Relaxed structures from a DFT study of Au at the Σ17 (410)[001] symmetric tilt grain boundary in fcc Cu

They can include metastable forms and reference structures, such as a clean host or a free molecule. Learned potentials proposed many of the starting structures, and made any amorphous part.

A periodic cell (AuCu161), relaxed in r2SCAN with the first 27 atoms held:
162
Lattice="5.3635 -7.3714 0 5.3635 7.3714 0 0 0 23.923" pbc="T T T"
Cu 3.576 -4.219 0
Cu 7.151 -4.219 0
Cu 1.788 -2.368 0
Cu 5.363 -2.368 0
Cu 8.939 -2.368 0
Cu 3.576 -0.563 0
Cu 7.151 -0.563 0
Cu 5.363 3.152 0
Cu 5.363 6.808 0
Cu 5.363 -5.794 1.153
Cu 3.576 1.577 1.153
Cu 7.151 1.577 1.153
Cu 1.788 -0.205 1.53
Cu 5.363 -0.205 1.53
Cu 8.939 -0.205 1.53
Cu 3.576 -2.046 1.851
Cu 7.151 -2.046 1.851
Cu 5.363 5.325 1.851
Cu 3.576 -2.046 22.072
Cu 7.151 -2.046 22.072
Cu 5.363 5.325 22.072
Cu 1.788 -0.205 22.393
Cu 5.363 -0.205 22.393
Cu 8.939 -0.205 22.393
Cu 5.363 -5.794 22.77
Cu 3.576 1.577 22.77
Cu 7.151 1.577 22.77
Cu 5.364 -3.662 2.19
Cu 3.577 3.709 2.189
Cu 7.151 3.71 2.188
Cu 1.788 2.005 2.73
Cu 5.364 2.004 2.73
Cu 8.939 2.006 2.73
Cu 5.364 -7.178 3.199
Cu 3.577 0.19 3.199
Cu 7.152 0.19 3.199
Cu 1.789 -1.551 3.604
Cu 5.366 -1.554 3.602
Cu 8.942 -1.552 3.604
Cu 3.574 -3.254 4.015
Cu 7.156 -3.255 4.015
Cu 5.365 4.118 4.014
Cu 5.365 -4.969 4.43
Cu 3.581 2.399 4.425
Cu 7.15 2.399 4.425
Cu 5.366 0.642 4.886
Cu 1.793 0.651 4.883
Cu 8.939 0.651 4.883
Cu 3.579 -1.103 5.34
Cu 7.157 -1.103 5.34
Cu 5.367 6.277 5.336
Cu 5.368 -2.825 5.753
Cu 3.586 4.546 5.76
Cu 7.15 4.546 5.76
Cu 3.567 -4.551 6.167
Cu 7.171 -4.551 6.168
Cu 5.368 2.818 6.166
Cu 5.369 -6.274 6.595
Cu 3.591 1.087 6.598
Cu 7.147 1.087 6.597
Cu 1.794 -0.647 7.047
Cu 8.947 -0.646 7.047
Cu 5.371 -0.672 7.06
Cu 3.569 -2.407 7.504
Cu 7.174 -2.407 7.504
Cu 5.371 4.978 7.498
Cu 5.372 -4.102 7.862
Cu 3.616 3.248 7.918
Cu 7.126 3.249 7.917
Cu 1.831 1.542 8.325
Cu 5.371 1.527 8.338
Cu 8.911 1.542 8.324
Cu 5.373 7.179 8.746
Cu 3.588 -0.218 8.753
Cu 7.156 -0.217 8.752
Cu 1.771 -1.977 9.205
Cu 5.373 -2.044 9.223
Cu 8.975 -1.976 9.205
Cu 3.445 -3.666 9.723
Cu 7.301 -3.666 9.728
Cu 5.372 3.661 9.762
Cu 3.618 2.007 10.104
Cu 7.127 2.008 10.104
Au 5.372 -5.211 10.175
Cu 5.374 0.17 10.428
Cu 1.815 0.18 10.454
Cu 8.932 0.182 10.453
Cu 3.59 -1.589 10.824
Cu 7.159 -1.586 10.823
Cu 5.374 5.788 10.822
Cu 5.373 -6.861 12.025
Cu 3.605 0.548 11.978
Cu 7.143 0.55 11.978
Cu 1.871 2.377 12.021
Cu 5.372 2.361 11.974
Cu 8.873 2.381 12.021
Cu 3.614 4.229 11.966
Cu 7.129 4.231 11.975
Cu 5.374 -3.141 12.16
Cu 3.565 -1.588 13.135
Cu 7.183 -1.588 13.134
Cu 5.37 5.77 13.139
Cu 1.812 0.199 13.517
Cu 5.373 0.183 13.519
Cu 8.932 0.201 13.518
Cu 5.372 -5.325 13.833
Cu 3.6 2.025 13.843
Cu 7.143 2.027 13.843
Cu 3.569 -3.719 14.193
Cu 7.175 -3.719 14.193
Cu 5.37 3.648 14.186
Cu 1.789 -2.011 14.726
Cu 5.372 -2.025 14.704
Cu 8.953 -2.01 14.728
Cu 3.585 -0.208 15.192
Cu 7.157 -0.207 15.192
Cu 5.371 7.179 15.175
Cu 1.798 1.542 15.595
Cu 5.371 1.535 15.601
Cu 8.943 1.543 15.596
Cu 5.371 -4.13 16.007
Cu 3.587 3.241 16.008
Cu 7.154 3.242 16.008
Cu 3.582 -2.412 16.417
Cu 7.158 -2.412 16.418
Cu 5.37 4.964 16.419
Cu 1.791 -0.655 16.874
Cu 5.369 -0.664 16.873
Cu 8.947 -0.655 16.875
Cu 5.369 -6.281 17.328
Cu 3.58 1.089 17.331
Cu 7.156 1.089 17.332
Cu 3.58 -4.553 17.753
Cu 7.157 -4.553 17.753
Cu 5.368 2.819 17.756
Cu 5.367 -2.832 18.159
Cu 3.58 4.541 18.16
Cu 7.154 4.541 18.16
Cu 3.579 -1.102 18.582
Cu 7.156 -1.102 18.582
Cu 5.367 6.27 18.584
Cu 1.791 0.647 19.04
Cu 5.366 0.645 19.038
Cu 8.943 0.647 19.04
Cu 5.366 -4.972 19.497
Cu 3.577 2.4 19.498
Cu 7.153 2.4 19.498
Cu 3.577 -3.254 19.907
Cu 7.153 -3.254 19.907
Cu 5.365 4.118 19.908
Cu 1.789 -1.553 20.316
Cu 5.365 -1.554 20.315
Cu 8.94 -1.553 20.316
Cu 5.365 -7.181 20.725
Cu 3.577 0.19 20.724
Cu 7.152 0.19 20.724
Cu 1.789 2.006 21.194
Cu 5.364 2.005 21.192
Cu 8.94 2.006 21.195
Cu 5.364 -3.661 21.733
Cu 3.576 3.71 21.733
Cu 7.152 3.71 21.733

A periodic cell (AuCu161), relaxed in r2SCAN with the first 27 atoms held:
162
Lattice="5.3635 -7.3714 0 5.3635 7.3714 0 0 0 23.923" pbc="T T T"
Cu 3.576 -4.219 0
Cu 7.151 -4.219 0
Cu 1.788 -2.368 0
Cu 5.363 -2.368 0
Cu 8.939 -2.368 0
Cu 3.576 -0.563 0
Cu 7.151 -0.563 0
Cu 5.363 3.152 0
Cu 5.363 6.808 0
Cu 5.363 -5.794 1.153
Cu 3.576 1.577 1.153
Cu 7.151 1.577 1.153
Cu 1.788 -0.205 1.53
Cu 5.363 -0.205 1.53
Cu 8.939 -0.205 1.53
Cu 3.576 -2.046 1.851
Cu 7.151 -2.046 1.851
Cu 5.363 5.325 1.851
Cu 3.576 -2.046 22.072
Cu 7.151 -2.046 22.072
Cu 5.363 5.325 22.072
Cu 1.788 -0.205 22.393
Cu 5.363 -0.205 22.393
Cu 8.939 -0.205 22.393
Cu 5.363 -5.794 22.77
Cu 3.576 1.577 22.77
Cu 7.151 1.577 22.77
Cu 5.364 -3.662 2.187
Cu 3.576 3.71 2.185
Cu 7.151 3.71 2.185
Cu 1.788 2.005 2.727
Cu 5.364 2.006 2.725
Cu 8.939 2.005 2.727
Cu 5.364 -7.182 3.197
Cu 3.575 0.188 3.196
Cu 7.153 0.189 3.196
Cu 1.788 -1.554 3.602
Cu 5.366 -1.554 3.6
Cu 8.944 -1.554 3.602
Cu 3.574 -3.255 4.009
Cu 7.156 -3.255 4.009
Cu 5.365 4.117 4.012
Cu 5.365 -4.973 4.42
Cu 3.58 2.399 4.419
Cu 7.151 2.4 4.419
Cu 1.79 0.646 4.88
Cu 5.366 0.643 4.874
Cu 8.941 0.645 4.88
Cu 3.576 -1.106 5.333
Cu 7.159 -1.106 5.333
Cu 5.367 6.27 5.339
Cu 5.368 -2.832 5.745
Cu 3.584 4.542 5.758
Cu 7.152 4.542 5.758
Cu 3.574 -4.552 6.153
Cu 7.162 -4.552 6.153
Cu 5.368 2.817 6.163
Cu 5.369 -6.279 6.588
Cu 3.587 1.088 6.581
Cu 7.15 1.088 6.581
Cu 1.798 -0.656 7.049
Cu 5.37 -0.672 7.032
Cu 8.943 -0.656 7.05
Cu 3.582 -2.417 7.494
Cu 7.161 -2.417 7.495
Cu 5.371 4.964 7.502
Cu 5.372 -4.115 7.882
Cu 3.592 3.241 7.908
Cu 7.15 3.24 7.907
Cu 5.37 1.531 8.323
Cu 1.807 1.553 8.303
Cu 8.934 1.553 8.302
Cu 3.615 -0.218 8.719
Cu 7.129 -0.217 8.719
Cu 5.372 7.173 8.733
Cu 1.799 -2.017 9.192
Cu 5.372 -2.032 9.214
Cu 8.948 -2.017 9.196
Cu 3.555 -3.711 9.729
Cu 7.189 -3.711 9.73
Cu 5.372 3.635 9.726
Cu 5.372 -5.267 10.01
Cu 3.598 2.028 10.086
Cu 7.145 2.028 10.086
Cu 1.86 0.192 10.331
Cu 8.886 0.193 10.33
Cu 5.373 0.189 10.433
Cu 3.584 -1.592 10.804
Cu 7.16 -1.591 10.803
Cu 5.377 5.724 10.783
Au 5.371 -6.79 11.958
Cu 5.372 -3.136 11.956
Cu 3.569 0.557 11.958
Cu 7.177 0.558 11.958
Cu 1.862 2.447 11.961
Cu 5.372 2.361 11.96
Cu 8.881 2.449 11.96
Cu 3.609 4.226 11.952
Cu 7.134 4.228 11.973
Cu 3.586 -1.594 13.117
Cu 7.161 -1.594 13.117
Cu 5.368 5.724 13.138
Cu 5.373 0.19 13.484
Cu 1.858 0.194 13.586
Cu 8.884 0.196 13.588
Cu 3.599 2.025 13.833
Cu 7.144 2.027 13.833
Cu 5.372 -5.268 13.908
Cu 3.554 -3.713 14.193
Cu 7.189 -3.713 14.193
Cu 5.37 3.634 14.195
Cu 1.796 -2.017 14.724
Cu 5.372 -2.033 14.707
Cu 8.945 -2.015 14.728
Cu 3.614 -0.218 15.199
Cu 7.128 -0.218 15.2
Cu 5.37 7.172 15.187
Cu 5.37 1.53 15.599
Cu 1.807 1.551 15.619
Cu 8.934 1.552 15.62
Cu 5.371 -4.118 16.037
Cu 3.592 3.239 16.012
Cu 7.149 3.239 16.012
Cu 3.58 -2.417 16.426
Cu 7.16 -2.417 16.427
Cu 5.37 4.964 16.418
Cu 1.797 -0.656 16.872
Cu 5.369 -0.672 16.889
Cu 8.941 -0.655 16.873
Cu 5.369 -6.28 17.333
Cu 3.587 1.086 17.34
Cu 7.149 1.087 17.34
Cu 3.574 -4.552 17.768
Cu 7.163 -4.552 17.768
Cu 5.368 2.817 17.759
Cu 5.367 -2.832 18.175
Cu 3.583 4.541 18.163
Cu 7.151 4.542 18.162
Cu 3.576 -1.105 18.588
Cu 7.158 -1.105 18.589
Cu 5.367 6.271 18.582
Cu 1.791 0.645 19.041
Cu 5.366 0.643 19.047
Cu 8.942 0.645 19.041
Cu 5.366 -4.973 19.501
Cu 3.58 2.399 19.503
Cu 7.151 2.399 19.503
Cu 3.574 -3.254 19.914
Cu 7.156 -3.254 19.913
Cu 5.365 4.118 19.91
Cu 1.787 -1.554 20.318
Cu 5.365 -1.554 20.32
Cu 8.943 -1.554 20.318
Cu 5.365 -7.182 20.726
Cu 3.576 0.189 20.727
Cu 7.154 0.189 20.727
Cu 1.789 2.005 21.196
Cu 5.364 2.006 21.197
Cu 8.94 2.005 21.196
Cu 5.364 -3.662 21.735
Cu 3.577 3.71 21.736
Cu 7.151 3.71 21.736

A slab (AuCu162), relaxed in r2SCAN with the first 27 atoms held:
163
Lattice="5.3635 -7.3714 0 5.3635 7.3714 0 0 0 35.94" pbc="T T F"
Cu 3.577 -2.036 16.774
Cu 7.152 -2.036 16.774
Cu 5.364 5.335 16.774
Cu 1.789 -0.191 17.088
Cu 5.364 -0.191 17.088
Cu 8.94 -0.191 17.088
Cu 5.364 -5.777 17.466
Cu 3.577 1.594 17.466
Cu 7.152 1.594 17.466
Cu 3.577 -4.198 18.611
Cu 7.152 -4.198 18.611
Cu 1.789 -2.352 18.621
Cu 5.364 -2.352 18.621
Cu 8.94 -2.352 18.621
Cu 3.577 -0.542 18.62
Cu 7.152 -0.542 18.62
Cu 5.364 3.173 18.611
Cu 5.364 6.829 18.62
Cu 5.364 -5.769 19.77
Cu 3.577 1.602 19.77
Cu 7.152 1.602 19.77
Cu 1.789 -0.186 20.148
Cu 5.364 -0.186 20.148
Cu 8.94 -0.186 20.148
Cu 3.577 -2.028 20.471
Cu 7.152 -2.028 20.471
Cu 5.364 5.343 20.471
Cu 5.374 -6.65 6.469
Cu 3.587 0.721 6.469
Cu 7.162 0.722 6.469
Cu 1.799 2.41 6.857
Cu 5.375 2.41 6.857
Cu 8.95 2.41 6.857
Cu 5.374 -3.242 7.252
Cu 3.586 4.13 7.251
Cu 7.162 4.129 7.251
Cu 3.587 -1.517 7.614
Cu 7.162 -1.517 7.614
Cu 5.375 5.854 7.613
Cu 1.798 0.188 8.029
Cu 5.374 0.189 8.029
Cu 8.95 0.189 8.029
Cu 5.374 -5.394 8.528
Cu 3.586 1.977 8.528
Cu 7.162 1.977 8.528
Cu 3.586 -3.641 8.945
Cu 7.162 -3.641 8.945
Cu 5.374 3.731 8.944
Cu 1.8 -1.916 9.364
Cu 5.375 -1.916 9.365
Cu 8.951 -1.916 9.364
Cu 3.587 -0.195 9.804
Cu 7.162 -0.195 9.804
Cu 5.374 7.176 9.803
Cu 1.799 1.533 10.243
Cu 5.374 1.534 10.243
Cu 8.95 1.533 10.243
Cu 5.375 -4.102 10.677
Cu 3.587 3.27 10.677
Cu 7.162 3.27 10.677
Cu 3.586 -2.37 11.108
Cu 7.162 -2.369 11.108
Cu 5.374 5.002 11.108
Cu 1.797 -0.636 11.542
Cu 5.372 -0.636 11.542
Cu 8.948 -0.636 11.542
Cu 5.371 -6.27 11.988
Cu 3.583 1.101 11.989
Cu 7.159 1.101 11.989
Cu 3.583 -4.54 12.42
Cu 7.159 -4.54 12.419
Cu 5.371 2.831 12.421
Cu 5.369 -2.812 12.84
Cu 3.582 4.559 12.841
Cu 7.157 4.559 12.841
Cu 3.58 -1.081 13.272
Cu 7.157 -1.081 13.272
Cu 5.369 6.29 13.272
Cu 1.792 0.662 13.714
Cu 5.368 0.662 13.715
Cu 8.944 0.663 13.715
Cu 5.368 -4.96 14.171
Cu 3.579 2.412 14.171
Cu 7.156 2.412 14.172
Cu 3.58 -3.24 14.59
Cu 7.154 -3.24 14.589
Cu 5.367 4.131 14.591
Cu 1.791 -1.538 15.007
Cu 5.367 -1.538 15.006
Cu 8.942 -1.538 15.007
Cu 5.366 -7.165 15.416
Cu 3.578 0.207 15.415
Cu 7.154 0.207 15.415
Cu 1.79 2.018 15.878
Cu 5.365 2.017 15.877
Cu 8.941 2.018 15.878
Cu 5.365 -3.648 16.421
Cu 3.576 3.723 16.419
Cu 7.153 3.723 16.419
Cu 5.364 -3.642 20.823
Cu 3.577 3.73 20.821
Cu 7.152 3.729 20.821
Cu 1.789 2.026 21.355
Cu 5.365 2.024 21.355
Cu 8.941 2.025 21.356
Cu 5.365 -7.158 21.819
Cu 3.577 0.212 21.821
Cu 7.153 0.212 21.821
Cu 1.789 -1.533 22.237
Cu 5.365 -1.531 22.232
Cu 8.941 -1.533 22.236
Cu 3.575 -3.234 22.649
Cu 7.154 -3.234 22.649
Cu 5.364 4.137 22.651
Cu 5.366 -4.95 23.067
Cu 3.58 2.419 23.062
Cu 7.15 2.42 23.062
Cu 1.791 0.674 23.514
Cu 5.367 0.671 23.518
Cu 8.942 0.674 23.515
Cu 3.579 -1.074 23.97
Cu 7.157 -1.074 23.97
Cu 5.368 6.3 23.965
Cu 5.369 -2.803 24.398
Cu 3.583 4.566 24.407
Cu 7.155 4.566 24.407
Cu 3.577 -4.527 24.815
Cu 7.163 -4.527 24.814
Cu 5.37 2.845 24.822
Cu 5.37 -6.253 25.245
Cu 3.582 1.118 25.243
Cu 7.159 1.118 25.243
Cu 1.792 -0.621 25.69
Cu 5.371 -0.626 25.694
Cu 8.949 -0.621 25.69
Cu 3.577 -2.369 26.147
Cu 7.165 -2.368 26.146
Cu 5.371 5.017 26.14
Cu 5.371 -4.088 26.558
Cu 3.586 3.289 26.582
Cu 7.157 3.289 26.582
Cu 1.791 1.577 26.988
Cu 5.371 1.565 26.985
Cu 8.95 1.577 26.988
Cu 3.574 -0.18 27.404
Cu 7.166 -0.18 27.405
Cu 5.37 7.215 27.408
Cu 5.37 -1.923 27.847
Cu 1.785 -1.955 27.898
Cu 8.955 -1.955 27.898
Cu 3.53 -3.694 28.342
Cu 7.211 -3.695 28.342
Cu 5.371 3.698 28.326
Cu 5.371 -5.412 28.745
Cu 3.601 1.953 28.69
Cu 7.14 1.953 28.691
Cu 1.806 0.254 29.08
Cu 5.37 0.257 29.09
Cu 8.935 0.254 29.082
Cu 3.56 -1.436 29.503
Cu 7.182 -1.435 29.503
Cu 5.37 5.949 29.464
Au 5.371 -3.188 30.108

A slab (AuCu161), relaxed in r2SCAN with the first 27 atoms held:
162
Lattice="5.3635 -7.3714 0 5.3635 7.3714 0 0 0 35.94" pbc="T T F"
Cu 3.577 -2.036 16.774
Cu 7.152 -2.036 16.774
Cu 5.364 5.335 16.774
Cu 1.789 -0.191 17.088
Cu 5.364 -0.191 17.088
Cu 8.94 -0.191 17.088
Cu 5.364 -5.777 17.466
Cu 3.577 1.594 17.466
Cu 7.152 1.594 17.466
Cu 3.577 -4.198 18.611
Cu 7.152 -4.198 18.611
Cu 1.789 -2.352 18.621
Cu 5.364 -2.352 18.621
Cu 8.94 -2.352 18.621
Cu 3.577 -0.542 18.62
Cu 7.152 -0.542 18.62
Cu 5.364 3.173 18.611
Cu 5.364 6.829 18.62
Cu 5.364 -5.769 19.77
Cu 3.577 1.602 19.77
Cu 7.152 1.602 19.77
Cu 1.789 -0.186 20.148
Cu 5.364 -0.186 20.148
Cu 8.94 -0.186 20.148
Cu 3.577 -2.028 20.471
Cu 7.152 -2.028 20.471
Cu 5.364 5.343 20.471
Cu 5.374 -6.651 6.469
Cu 3.586 0.721 6.469
Cu 7.162 0.721 6.469
Cu 1.799 2.409 6.858
Cu 5.374 2.409 6.857
Cu 8.95 2.409 6.857
Cu 5.374 -3.243 7.253
Cu 3.586 4.129 7.253
Cu 7.162 4.129 7.252
Cu 3.587 -1.517 7.614
Cu 7.162 -1.517 7.614
Cu 5.374 5.854 7.614
Cu 1.798 0.188 8.03
Cu 5.374 0.188 8.029
Cu 8.949 0.188 8.029
Cu 5.374 -5.395 8.528
Cu 3.586 1.977 8.528
Cu 7.162 1.976 8.528
Cu 3.586 -3.641 8.945
Cu 7.162 -3.641 8.945
Cu 5.374 3.73 8.945
Cu 1.8 -1.916 9.365
Cu 5.375 -1.916 9.365
Cu 8.951 -1.916 9.365
Cu 3.586 -0.196 9.804
Cu 7.162 -0.196 9.804
Cu 5.374 7.176 9.804
Cu 1.798 1.533 10.243
Cu 5.374 1.533 10.243
Cu 8.949 1.533 10.243
Cu 5.374 -4.102 10.677
Cu 3.586 3.269 10.677
Cu 7.162 3.269 10.677
Cu 3.586 -2.37 11.109
Cu 7.161 -2.37 11.109
Cu 5.374 5.002 11.109
Cu 1.797 -0.636 11.543
Cu 5.372 -0.637 11.543
Cu 8.948 -0.636 11.543
Cu 5.371 -6.271 11.989
Cu 3.583 1.101 11.989
Cu 7.159 1.101 11.989
Cu 3.583 -4.54 12.42
Cu 7.158 -4.54 12.42
Cu 5.371 2.831 12.42
Cu 5.369 -2.813 12.841
Cu 3.582 4.558 12.841
Cu 7.157 4.558 12.841
Cu 3.58 -1.081 13.273
Cu 7.156 -1.081 13.273
Cu 5.369 6.29 13.273
Cu 1.792 0.662 13.715
Cu 5.367 0.662 13.715
Cu 8.943 0.662 13.716
Cu 5.367 -4.96 14.171
Cu 3.58 2.411 14.171
Cu 7.155 2.411 14.172
Cu 3.579 -3.241 14.59
Cu 7.154 -3.241 14.59
Cu 5.367 4.131 14.59
Cu 1.791 -1.539 15.007
Cu 5.366 -1.539 15.007
Cu 8.942 -1.539 15.007
Cu 5.366 -7.165 15.416
Cu 3.578 0.206 15.416
Cu 7.154 0.206 15.416
Cu 1.79 2.018 15.878
Cu 5.365 2.018 15.878
Cu 8.941 2.018 15.879
Cu 5.365 -3.649 16.42
Cu 3.577 3.723 16.42
Cu 7.153 3.723 16.421
Cu 5.364 -3.642 20.821
Cu 3.577 3.729 20.821
Cu 7.152 3.729 20.819
Cu 1.789 2.024 21.356
Cu 5.365 2.023 21.358
Cu 8.94 2.023 21.358
Cu 5.364 -7.159 21.821
Cu 3.578 0.212 21.82
Cu 7.153 0.213 21.819
Cu 1.789 -1.532 22.236
Cu 5.364 -1.533 22.235
Cu 8.941 -1.532 22.235
Cu 3.575 -3.234 22.649
Cu 7.153 -3.234 22.648
Cu 5.366 4.137 22.649
Cu 5.365 -4.951 23.063
Cu 3.579 2.42 23.064
Cu 7.153 2.421 23.065
Cu 1.791 0.672 23.515
Cu 5.368 0.671 23.518
Cu 8.941 0.671 23.518
Cu 3.581 -1.072 23.97
Cu 7.156 -1.072 23.965
Cu 5.366 6.299 23.97
Cu 5.368 -2.804 24.401
Cu 3.582 4.567 24.401
Cu 7.157 4.569 24.405
Cu 3.583 -4.527 24.818
Cu 7.158 -4.526 24.813
Cu 5.37 2.844 24.818
Cu 5.369 -6.253 25.244
Cu 3.583 1.118 25.244
Cu 7.158 1.116 25.248
Cu 1.795 -0.622 25.693
Cu 5.373 -0.627 25.7
Cu 8.944 -0.627 25.7
Cu 3.584 -2.361 26.143
Cu 7.159 -2.361 26.136
Cu 5.371 5.011 26.143
Cu 5.373 -4.077 26.572
Cu 3.581 3.295 26.572
Cu 7.159 3.292 26.57
Cu 1.794 1.577 26.98
Cu 5.369 1.572 26.987
Cu 8.946 1.572 26.987
Cu 3.579 -0.178 27.402
Cu 7.158 -0.172 27.409
Cu 5.373 7.194 27.402
Cu 1.795 -1.972 27.905
Cu 5.355 -1.967 27.898
Cu 8.961 -1.968 27.899
Cu 3.581 -3.681 28.325
Cu 7.158 -3.697 28.331
Cu 5.372 3.691 28.324
Cu 5.372 -5.399 28.681
Cu 3.579 1.972 28.681
Cu 7.158 1.984 28.681
Cu 1.795 0.259 29.074
Cu 5.336 0.287 29.094
Cu 8.981 0.286 29.093
Cu 3.57 -1.437 29.469
Cu 5.384 5.934 29.469
Au 7.158 -1.451 29.694

A slab (AuCu161), relaxed in r2SCAN with the first 27 atoms held:
162
Lattice="5.3635 -7.3714 0 5.3635 7.3714 0 0 0 35.94" pbc="T T F"
Cu 3.577 -2.036 16.774
Cu 7.152 -2.036 16.774
Cu 5.364 5.335 16.774
Cu 1.789 -0.191 17.088
Cu 5.364 -0.191 17.088
Cu 8.94 -0.191 17.088
Cu 5.364 -5.777 17.466
Cu 3.577 1.594 17.466
Cu 7.152 1.594 17.466
Cu 3.577 -4.198 18.611
Cu 7.152 -4.198 18.611
Cu 1.789 -2.352 18.621
Cu 5.364 -2.352 18.621
Cu 8.94 -2.352 18.621
Cu 3.577 -0.542 18.62
Cu 7.152 -0.542 18.62
Cu 5.364 3.173 18.611
Cu 5.364 6.829 18.62
Cu 5.364 -5.769 19.77
Cu 3.577 1.602 19.77
Cu 7.152 1.602 19.77
Cu 1.789 -0.186 20.148
Cu 5.364 -0.186 20.148
Cu 8.94 -0.186 20.148
Cu 3.577 -2.028 20.471
Cu 7.152 -2.028 20.471
Cu 5.364 5.343 20.471
Cu 5.3 -6.703 6.442
Cu 3.659 0.671 6.443
Cu 7.162 0.707 6.465
Au 1.797 2.46 6.605
Cu 5.398 2.409 6.853
Cu 8.928 2.409 6.852
Cu 5.322 -3.196 7.238
Cu 3.636 4.174 7.236
Cu 7.162 4.139 7.257
Cu 3.579 -1.509 7.628
Cu 7.162 -1.52 7.618
Cu 5.381 5.861 7.629
Cu 1.797 0.186 8.008
Cu 5.387 0.183 8.042
Cu 8.935 0.182 8.042
Cu 5.359 -5.397 8.513
Cu 3.6 1.975 8.512
Cu 7.162 1.974 8.531
Cu 3.581 -3.642 8.948
Cu 7.162 -3.637 8.938
Cu 5.379 3.729 8.948
Cu 1.799 -1.908 9.372
Cu 5.373 -1.919 9.371
Cu 8.951 -1.92 9.371
Cu 3.583 -0.186 9.803
Cu 7.162 -0.198 9.813
Cu 5.378 7.185 9.803
Cu 1.798 1.535 10.236
Cu 5.373 1.534 10.245
Cu 8.95 1.534 10.245
Cu 5.377 -4.106 10.669
Cu 3.584 3.265 10.669
Cu 7.162 3.271 10.679
Cu 3.586 -2.367 11.11
Cu 7.161 -2.373 11.108
Cu 5.374 5.004 11.11
Cu 1.797 -0.633 11.546
Cu 5.37 -0.635 11.543
Cu 8.95 -0.635 11.543
Cu 5.372 -6.27 11.991
Cu 3.582 1.102 11.991
Cu 7.158 1.103 11.991
Cu 3.585 -4.539 12.418
Cu 7.158 -4.542 12.419
Cu 5.369 2.833 12.418
Cu 5.37 -2.814 12.838
Cu 3.581 4.558 12.838
Cu 7.157 4.559 12.842
Cu 3.581 -1.081 13.275
Cu 7.156 -1.081 13.27
Cu 5.368 6.29 13.274
Cu 1.792 0.663 13.718
Cu 5.367 0.664 13.716
Cu 8.943 0.663 13.716
Cu 5.368 -4.96 14.171
Cu 3.579 2.412 14.172
Cu 7.155 2.412 14.171
Cu 3.579 -3.241 14.59
Cu 7.154 -3.241 14.589
Cu 5.366 4.13 14.59
Cu 1.79 -1.539 15.008
Cu 5.367 -1.538 15.005
Cu 8.941 -1.538 15.005
Cu 5.365 -7.165 15.417
Cu 3.578 0.206 15.417
Cu 7.154 0.206 15.416
Cu 1.79 2.018 15.879
Cu 5.366 2.018 15.878
Cu 8.941 2.018 15.879
Cu 5.365 -3.648 16.42
Cu 3.577 3.723 16.42
Cu 7.153 3.723 16.42
Cu 5.364 -3.642 20.821
Cu 3.576 3.729 20.821
Cu 7.152 3.73 20.821
Cu 1.789 2.025 21.356
Cu 5.365 2.025 21.356
Cu 8.941 2.025 21.355
Cu 5.365 -7.159 21.82
Cu 3.577 0.213 21.82
Cu 7.153 0.213 21.82
Cu 1.789 -1.532 22.236
Cu 5.365 -1.532 22.236
Cu 8.94 -1.532 22.237
Cu 3.577 -3.234 22.649
Cu 7.152 -3.234 22.649
Cu 5.364 4.138 22.649
Cu 5.365 -4.951 23.064
Cu 3.577 2.421 23.064
Cu 7.153 2.421 23.064
Cu 1.791 0.673 23.515
Cu 5.366 0.673 23.515
Cu 8.942 0.673 23.515
Cu 3.579 -1.072 23.968
Cu 7.155 -1.072 23.968
Cu 5.367 6.299 23.968
Cu 5.369 -2.804 24.405
Cu 3.581 4.567 24.405
Cu 7.156 4.567 24.404
Cu 3.582 -4.525 24.817
Cu 7.157 -4.525 24.817
Cu 5.37 2.846 24.817
Cu 5.37 -6.253 25.244
Cu 3.582 1.118 25.244
Cu 7.158 1.118 25.244
Cu 1.794 -0.625 25.693
Cu 5.37 -0.625 25.693
Cu 8.946 -0.625 25.693
Cu 3.582 -2.361 26.142
Cu 7.158 -2.361 26.142
Cu 5.37 5.011 26.142
Cu 5.37 -4.079 26.575
Cu 3.583 3.292 26.575
Cu 7.158 3.293 26.575
Cu 1.794 1.575 26.983
Cu 5.369 1.575 26.983
Cu 8.945 1.575 26.983
Cu 3.582 -0.177 27.399
Cu 7.158 -0.177 27.4
Cu 5.37 7.194 27.4
Cu 1.794 -1.97 27.906
Cu 5.369 -1.97 27.906
Cu 8.945 -1.97 27.906
Cu 3.582 -3.678 28.326
Cu 7.158 -3.678 28.326
Cu 5.37 3.693 28.326
Cu 5.369 -5.402 28.682
Cu 3.581 1.969 28.682
Cu 7.157 1.969 28.682
Cu 1.794 0.256 29.072
Cu 5.37 0.256 29.071
Cu 8.946 0.255 29.071
Cu 3.582 -1.431 29.46
Cu 7.157 -1.431 29.46
Cu 5.37 5.94 29.46
